{"compound": "Al-site Zn near the a-Al2O3/a-InGaZnO4 interface", "system": "at a depth of 4.9 Å in amorphous Al2O3 from interface 2, 5-fold coordinated by O", "method": "HSE06", "remark": "one site in one model; involves a charge at which the stack's own anions bond to each other; this method missed its lab check; includes rebonding", "mass-weighted distortion ΔQ (+1/0) [amu^½ Å]": 5.5}
{"compound": "amorphous InGaZnO4 with 6.9 OH per nm²", "system": "band of the bend of OH bonded to Ga and In (the lower in wavenumber of 2 such; one mode per cell) at the reacting site after the step O-H* + O-MoO2Cl* → (O)2MoO2* + HCl (earlier: MoO2Cl2 binds at O-H and loses Cl as HCl), 1.2 nm² cell", "method": "PBEsol", "remark": "not checked against measurements; one small patch, and a learned potential made the glass; the product may have lower forms", "out-of-plane IR intensity per cell [km/mol]": 4.7}
{"compound": "Ru(0001), with a quarter layer of O in hcp hollows (2×2)", "system": "band of the bend of CH bonded to two C and Ru (the 3rd highest in wavenumber of 7 such; 2 modes per cell) at the reacting site after the step RuCp2 → Ru(C5H5)* + C5H5*, 1.0 nm² cell", "method": "r2SCAN+rVV10", "remark": "not checked against measurements; the product may have lower forms", "out-of-plane IR intensity per cell [km/mol]": 0.0}
{"compound": "Cu replacing Ni at a (111) twin boundary in NiSi (MnP-type)", "system": "0.88 solute atoms/nm²", "method": "PBEsol + Landauer transport", "remark": "the same calculation in r2SCAN missed its lab check on pure metals' clean boundaries; may not be converged", "additional specific resistance due to the solute [fΩ m²]": -0.020, "resistance–area product (RA) [fΩ m²]": 1.45, "electron reflection coefficient R (mean) [%]": 47.4, "Landauer–Büttiker conductance per unit area [×10¹⁵ S/m²]": 0.3266}
{"compound": "ordered Hf0.5Zr0.5O2", "space_group": "P2_1", "system": "Ag_Hf, atomically ordered alloy", "method": "r2SCAN with HSE06 band edges", "highest stable charge q [e]": 1, "lowest stable charge state [e]": -3}
{"compound": "thermal atomic layer deposition of NiAl on the aluminum-terminated (100) surface of NiAl from Ni(TMEDA)Cl2 followed by Al(CH3)3", "system": "doses: 10 Pa for 2 s then 100 Pa for 10 s, with 5 s purges, tmeda: tetramethylethylenediamine", "method": "a mean-field microkinetic model on rev-vdW-DF2 (worse than guessing on published processes)", "remark": "this model missed its lab check; growth from the precursor alone may be false; the precursor already loosens a ligand as it lands; the model has no sink for the precursor's carbon, so any that stays limits growth; saturation is unsure, as dense layers rebuild the surface; no growth of NiAl, with solid C favoured; that may be false, as this functional puts deposition too far uphill; not yet steady", "net Al growth per cycle at 200 °C [atoms/nm²]": 0.036, "net Ni growth per cycle at 200 °C [atoms/nm²]": 0.035, "net Al growth per cycle at 300 °C [atoms/nm²]": 0.036, "net Ni growth per cycle at 300 °C [atoms/nm²]": 0.00}
{"compound": "Pbcn HfO2 (010) slab in vacuum (6 cation layers)", "system": "hkl in the 4.9 × 5.7 × 5.2 Å cell setting, 2 H2O/25 Å² adsorbed on each face", "method": "LDA on r2SCAN+rVV10 geometries", "remark": "not checked against measurements", "polymorph energy of the bulk from which the slab was cut, measured from the monoclinic (P21/c) bulk [meV per cation]": 184.9}
{"compound": "h-BN", "space_group": "P63/mmc", "system": "B on N's site next to Mg on B's site, at the measured lattice, charge +2, spin 1/2, about Cs symmetry, nucleus: Mg with 3 N at 2.15 to 2.18 Å and 1 B at 2.28 Å, part of the defect, 2.28 Å from the atom with the most spin", "method": "DD-PBE0 on HSE06 geometries", "remark": "the sign means little, as η is near 1", "²⁵Mg nuclear quadrupole coupling constant [MHz]": 11.6}
{"compound": "non-crystalline In–Ga–Zn oxide with [In]:[Ga]:[Zn] = 3:2:1", "system": "11 O atoms (those within 4 Å of the defect) at an O vacancy holding one H (charge -1; as H on metal; the missing O was bonded to 2 In and 2 Ga; nearest metals Ga at 1.7 Å, Ga at 1.9 Å, In at 2.9 Å, In at 3.4 Å and In at 3.4 Å)", "method": "r2SCAN", "remark": "not checked against measurements; a learned potential made the glass; it may ionize in a larger cell; metals trap two of the electrons, and in HSE06 such forms are almost never as stable as charge +1; includes a lasting rearrangement of the glass; without the cell's charged background, about 0.2 eV higher per unit of positive charge", "mean initial-state O 1s core-level shift (CLS) in binding energy vs. the same atoms without the defect [eV]": 0.29}
{"compound": "bare Cu(111)", "system": "one impact of a neutral 50 eV Ar atom, incident at 30° from the normal, on a line that passes 0.53 Å from Cu at the top and 1.92 Å from Cu at the top, slab at 0 K", "method": "r2SCAN", "remark": "not checked against measurements; one trajectory, not a mean", "lasting change in total energy on going from the undisturbed target and free incident particle to the relaxed target plus any departed particles at rest [eV]": 1.83}
{"compound": "β-Si3N4(0001) slab terminated by 6.0 NH2 and 6.0 NH per square nanometer of surface", "system": "Si atom (in C2H10N3Si; bonded to H and 2 N, and to N of the surface) of the adsorbed product of the step N-SiH(NMe2)2* + N2H4 → N-SiH(NMe2)(NHNH2)* + HNMe2 (earlier: SiH(NMe2)3 binds at N-H and loses NMe2 as HNMe2), surface coverage 0.67 nm⁻²", "method": "r2SCAN ΔSCF on r2SCAN+rVV10 geometries", "remark": "not checked against measurements; the product may have lower forms", "Si 2p3/2 core-electron binding-energy shift relative to Si with H and 3 N neighbours in gas-phase SiH(NMe2)3 [eV]": -1.02, "initial-state part of the Si 2p3/2 shift (relative to Si bonded to H and 3 N in gaseous SiH(NMe2)3) [eV]": -0.12, "final-state (screening) part of the Si 2p3/2 shift (relative to Si bonded to H and 3 N in gaseous SiH(NMe2)3) [eV]": -0.90}
{"compound": "amorphous In-Zn oxide (In:Zn = 1:2)", "system": "O atom (bonded to 4 Zn; 2.91 Å from the defect) at interstitial H (charge +1; as a hydroxyl; nearest metals Zn at 2.5 Å, Zn at 2.6 Å, Zn at 2.6 Å, Zn at 2.7 Å and Zn at 2.9 Å)", "method": "LAK on r2SCAN geometries", "remark": "such values missed their lab check; a learned potential made the glass", "¹⁷O quadrupolar coupling constant C_Q [MHz]": -3.46}